Calculated properties

When Fr2NbSeBr5 [I4mm, No. 107] is calculated with PBEsol (remark: doubtful), the hole effective mass mh* harmonically averaged over directions is 1.977 m0.

We ran PBEsol on KAg3ZrSe4 [P-43m, No. 215] and found that its hole effective mass mh* harmonically averaged over directions is 0.642 m0, its VRH shear modulus G is 3.26 GPa, its E_VRH is 9.49 GPa, its elastic modulus C11 is 53.88 GPa, its elastic modulus C12 is 25.60 GPa and its elastic modulus C44 is 0.39 GPa.

When ordered Al2Te1.5S1.5 [Cm, No. 8] is calculated with r2SCAN (remark: doubtful), the hole effective mass mh* harmonically averaged over directions is 1.390 m0.

We ran LDA on AlIn2GaTeSeS2 [Pm, No. 6] and found that its hole effective mass mh* harmonically averaged over directions is 0.458 m0.